Calculated properties

CdBr2 sublimation as Cd2Br4 vapor (2 formula units per gas molecule), layered structure, space group R-3m, 1 formula unit per primitive cell / rev-vdW-DF2 (remark: this method missed its lab check on differences between like compounds; probably too high, as the crystal has no thermal expansion or disorder; the volume may be wrong, to judge by measurements) / solid-to-vapor entropy change at 1 bar and 298 K 229 J/(mol K)
solid Fe(C14H8F6) (C14H8F6 has SMILES FC1(F)C(F)(F)C(F)([c-]2cccc2)C1(F)[c-]1cccc1), molecular crystal, space group P21/c, 4 formula units per primitive cell / rev-vdW-DF2 (remark: this method missed its lab check on differences between like compounds; probably too high, as the crystal has no thermal expansion or disorder) / solid-to-vapor entropy change at 1 bar and 298 K 207 J/(mol K)
sublimation Al2(C5H10N)2(Me)4(s) → Al2(C5H10N)2(Me)4(g) (C5H10N has SMILES [NH-]C1CCCC1), molecular solid, SG P41212, 4 f.u./primitive cell / rev-vdW-DF2 (remark: this method missed its lab check on differences between like compounds; probably too high, as the crystal has no thermal expansion or disorder) / solid-to-vapor entropy change at 1 bar and 298 K 246 J/(mol K)
HgI2 sublimation as Hg2I4 vapor (2 formula units per gas molecule), I41/amd, layered, Z(primitive) = 8 / rev-vdW-DF2 (remark: this method missed its lab check on differences between like compounds; probably too high, as the crystal has no thermal expansion or disorder) / solid-to-vapor entropy change at 1 bar and 298 K 213 J/(mol K)